Compound & Space group & Case & Functional & Remark & Result \\
\hline
In₃CuPd₂La₃ & P6̄2m, no. 189 & - & r²SCAN & - & density of states within about 0.2 eV of the Fermi level 0.634 states/eV per atom \\
AlZn₄Ti₅ & P4/mmm, no. 123 & (110) face, 7.9 Å thick & PBEsol & - & mean distance to the nearest neighbour 2.704 Å; distance between the film's outermost nuclei 6.041 Å; shortest distance between two atoms 2.675 Å \\
GaHf₂N & R3m, no. 160 & - & PET-MAD-S 1.6 (machine-learned potential) & - & volume 15.5 Å³ per atom \\
Sn₂Pd₁₃ & P1̄, no. 2 & V_Pd[0] (site 3 of 7), 30-atom supercell, Pd-rich conditions & HSE06 & doubtful: it includes the strain energy of another functional's geometry & formation energy 1.12 eV \\